AM05 predicts that MgAl2Se4 in I-42m has a computed bandgap energy of 2.0 eV.